Computed values

## In$_2$Al$_2$As$_2$BiSb [Pmm2], 2/2 superlattice
PET-OMAD-S (machine-learned potential) results
formation energy from the elements: -0.12 eV atom⁻¹

## ThPS [P4/nmm]
DFT-r2SCAN results
formation energy from the elements: -1.78 eV atom⁻¹

## HfZrTi$_2$Ge$_4$ [P2/m], 2/2 superlattice
DFT-PBE results
remark: doubtful: it includes the strain energy of another functional's geometry
formation energy from the elements: -0.47 eV atom⁻¹

## BiScO$_3$ [R3m]
DFT-PBEsol results
formation energy from the elements: -2.42 eV atom⁻¹

## LaScLu$_2$O$_6$ [P3m1], 1/1 superlattice
DFT-PBE results
formation energy from the elements: -3.45 eV atom⁻¹

## CsKSn$_2$P$_2$ [P3m1], 2/2 superlattice
LAK results
formation energy from the elements: -0.42 eV atom⁻¹

## FeCo2Ni [P4/mmm]
DFT-PBEsol results
formation energy from the elements: -0.02 eV atom⁻¹

## HfZr2MoN4 [Cm]
MACE-MPA-0 (machine-learned potential) results
formation energy from the elements: -1.15 eV atom⁻¹

## RuPtNi$_2$Si$_2$Ge$_2$ [P1], 2/2 superlattice
revPBE results
formation energy from the elements: -0.41 eV atom⁻¹

## CoNiSi$_2$Ge$_2$ [P4/mmm], 2/2 superlattice
DFT-PBE results
remark: doubtful: it includes the strain energy of another functional's geometry
formation energy from the elements: -0.26 eV atom⁻¹

## MoWN2 [P-3m1], 1 + 1 superlattice
PW91 results
formation energy from the elements: -0.35 eV atom⁻¹

## MgZnSe2 [Pmc21], 3 + 3 superlattice
DFT-PBEsol results
formation energy from the elements: -0.93 eV atom⁻¹

## WS$_2$, two-dimensional structure
rev-vdW-DF2 results
formation energy from the elements: -0.90 eV atom⁻¹

## Cs2PdC2 [P-3m1]
rSCAN results
remark: doubtful: it includes the strain energy of another functional's geometry
formation energy from the elements: -0.06 eV atom⁻¹

## ZnHgHf2O6 [R32], 1 + 1 superlattice
DFT-PBE results
formation energy from the elements: -2.43 eV atom⁻¹

## CsLuSeS [P2$_1$/m], 2/2 superlattice
SevenNet-l3i5 (machine-learned potential) results
formation energy from the elements: -1.76 eV atom⁻¹

## Nb$_2$MoWS$_2$Se$_6$ [Pmm2], 1/1 superlattice
DFT-PBE results
remark: doubtful: it includes the strain energy of another functional's geometry
formation energy from the elements: -0.79 eV atom⁻¹

## PdPtSi$_2$ [P2$_1$/m], 1/1 superlattice
DFT-PBEsol results
formation energy from the elements: -0.70 eV atom⁻¹

## FeNiSeTe [P$\bar{6}$m2], 4/4 superlattice
DFT-PBE results
formation energy from the elements: -0.08 eV atom⁻¹

## Sc$_2$TaNbRu$_4$ [P4/nmm], 2/2 superlattice
DFT-PBEsol results
formation energy from the elements: -0.56 eV atom⁻¹

## Cd₃STeSe [Pmm2, no. 25], superlattice with 2/2 periodicity
RPBE results
remark: doubtful: it includes the strain energy of another functional's geometry
formation energy from the elements: -0.53 eV atom⁻¹

## CdMg$_3$Se$_2$S$_2$ [Cm], 1/1 superlattice
WC results
formation energy from the elements: -1.17 eV atom⁻¹

## TaNbMo$_2$S$_8$ [Pm], 1/1 superlattice
rVV10 results
formation energy from the elements: -1.06 eV atom⁻¹

## FeCoPt$_4$Ni$_2$ [Pmmm], 2/2 superlattice
PET-OMat-S (machine-learned potential) results
formation energy from the elements: -0.15 eV atom⁻¹

## NbMoS$_4$ [P$\bar{6}$m2]
PBE+D2 results
remark: doubtful: it includes the strain energy of another functional's geometry
formation energy from the elements: -0.98 eV atom⁻¹

## Sc$_2$ZrAs$_2$SeS [Pmmm], 1/1 superlattice
DFT-r2SCAN results
remark: doubtful: it includes the strain energy of another functional's geometry
formation energy from the elements: -1.51 eV atom⁻¹

## Ti$_2$FeNiSn$_2$ [P$\bar{4}$m2], 1/1 superlattice
DFT-PBE results
formation energy from the elements: -0.32 eV atom⁻¹

## Cu4TiS4 [I-42m]
PBE+rVV10L results
formation energy from the elements: -0.65 eV atom⁻¹

## MgZnSi$_2$S$_6$ [P1], 2/2 superlattice
PET-OMAD-S+D3(BJ) (machine-learned potential) results
formation energy from the elements: -0.88 eV atom⁻¹

## HfZrSn$_2$S$_6$Se$_2$ [P3m1], 2/2 superlattice
rev-vdW-DF2 results
remark: doubtful: it includes the strain energy of another functional's geometry
formation energy from the elements: -0.98 eV atom⁻¹

## Ti4CoNiCu2 [P21/m], 2 + 2 superlattice
DFT-PBEsol results
remark: doubtful: it includes the strain energy of another functional's geometry
formation energy from the elements: -0.17 eV atom⁻¹

## GeSb2S4, sheet
DFT (LDA) results
remark: doubtful: it includes the strain energy of another functional's geometry
formation energy from the elements: -0.27 eV atom⁻¹